Calculated properties

## GaN (wurtzite), Sc content 8.33% of cation sites, Ga44Sc4N48 SQS (one configuration), (0001) film strained biaxially by -1%, homogeneous +P to -P or reverse switching through the layered hexagonal structure
LDA results
remark: not checked against measurements
switching barrier: 569.9 meV per formula unit
energy of the reversed state relative to the start, with the dopants left in place: -0.1 meV per formula unit

## Pca2₁ HfO2 with La on 12.5% and Ta on 12.5% of the cation sites, stress-free, single Hf24La4Ta4O64 special quasirandom structure, collective polarization reversal through the Pbcm intermediate with oxygen crossing the cation planes
PBEsol results
remark: not checked against measurements; the polar phase is strongly distorted
switching barrier: 138.3 meV per formula unit
energy of the reversed state relative to the start, with the dopants left in place: 0.7 meV per formula unit
spontaneous polarization (half the charge switched along c): 77.5 μC/cm²